{"compound": "Al1 Cd1 Li1 Te3", "space_group": "C222, no. 21", "method": "HSE06 hybrid DFT", "calculated band gap [eV]": 2.39}
{"compound": "pyroxene-type BiGaO₃", "method": "DD-r2SCANH with spin-orbit coupling", "calculated band gap [eV]": 3.61}